| Compound | Case | Theory | Remark | Result |
|---|---|---|---|---|
| bare Ru(0001) slab | reaction [C2H5S2]* + Ru(tmm)(CO)3 → [C2H5S2]Ru(tmm)(CO)2* + CO (Ru(tmm)(CO)3 = tricarbonyl(trimethylenemethane)ruthenium) at a full inhibitor layer of 1,2-ethanedithiol (bound by ethanedithiol → C2H5S2* + ½ H2; 3.2 per nm²), A = 1.57 nm², P = 10 Pa | transition-state theory on optB88-vdW//r2SCAN+rVV10 | not checked against measurements; a spectator ligand has slipped on or left its metal; from a constrained structure, not a true saddle; the top may be a constrained point on the way into the layer; with estimated vibrations | log10 of the site-normalized net reaction rate in s⁻¹ at 150 °C, with competing channels neglected -9.1; log10 of the site-normalized net reaction rate in s⁻¹ at 250 °C, with competing channels neglected -7.7; log10 of the site-normalized net reaction rate in s⁻¹ at 350 °C, with competing channels neglected -6.7 |
| hydroxylated monoclinic HfO$_{2}$($\bar{1}$11) slab with a terminal OH density of 2.3 nm⁻² and a bridging OH density of 2.3 nm⁻² | HfCl4 adsorbed on a full inhibitor layer of butanethiol (bound by BuSH + OH* → C4H9S* + H2O; 3.8 per nm²), A = 1.31 nm² per cell | transition-state theory on optB88-vdW//r2SCAN+rVV10 | not checked against measurements; it binds more strongly between the inhibitors; rates may be too high at low temperature; with estimated vibrations | E$_{a}$(molecular desorption, 250 °C) in the Arrhenius rate law 1.00 eV; 150 °C rate constant for desorption as the intact molecule, as log10(k/s⁻¹) 6.5; 250 °C rate constant for desorption as the intact molecule, as log10(k/s⁻¹) 8.8; 350 °C rate constant for desorption as the intact molecule, as log10(k/s⁻¹) 10.4 |
| bare W(110) slab | reaction Hf(NMe2)4 → C8H23HfN4* + H* (by C-H scission; Hf(NMe2)4 = tetrakis(dimethylamido)hafnium) at a full inhibitor layer of (tert-butyl)(dimethylamino)dimethylsilane (bound by SiMe2(tBu)(NMe2) → SiC8H20N* + ½ H2; 2.0 per nm²), less one molecule per cell,, A = 1.48 nm², P = 10 Pa | transition-state theory on rev-vdW-DF2//r2SCAN+rVV10 | not checked against measurements; an unconfirmed saddle; with estimated vibrations | activation energy of the reaction from the adsorbed state, from the local Arrhenius slope at 250 °C 0.34 eV; common logarithm of the forward reaction rate coefficient (per second, from the adsorbed state) at 250 °C 9.8; log10 k$_{r}$ (reverse reaction, k$_{r}$ in s⁻¹) at 250 °C -3.4; log10 of the reactive uptake coefficient at 250 °C -6.3 |
| OH-terminated amorphous SiO$_{2}$ (4.1 OH nm⁻²) | tris(tert-butoxy)(hydroxy)silane adsorbed on a full inhibitor layer of (dimethylamino)trimethylsilane (bound by SiMe3(NMe2) + H* → SiC3H9* + C2H7N; 2.8 per nm²), A = 1.45 nm², P = 10 Pa | transition-state theory on optB88-vdW//r2SCAN+rVV10 | not checked against measurements; one patch of a glass that a learned potential made; the slab has a lower form; with estimated vibrations | log₁₀ of the equilibrium fractional surface coverage of the undissociated molecule at 250 °C, reactions excluded -6.5 |
| bare TiN(100) surface | MoCl5 adsorbed on a full inhibitor layer of imidazole (bound by imidazole → C3H3N2* + ½ H2; 3.9 per nm²), less one molecule per cell,, A = 1.78 nm², P = 10 Pa | transition-state theory on optB88-vdW//r2SCAN+rVV10 | not checked against measurements; the inhibitors move aside, over an unknown barrier; with estimated vibrations | log₁₀ of the equilibrium fractional surface coverage of the undissociated molecule at 400 °C, reactions excluded 0.0 |